{"compound": "Au3BiGa4Sr2", "space_group": "C222", "method": "DFT-PBEsol", "density of states N(E) averaged over approximately EF ± 0.4 eV [states/eV per atom]": 0.376}
{"compound": "Mg5Ni", "space_group": "P-62m", "system": "neutral Mg_Ni, 36-site supercell", "method": "DFT (LDA)", "density of states N(E) averaged over approximately EF ± 0.4 eV [states/eV per atom]": 0.402}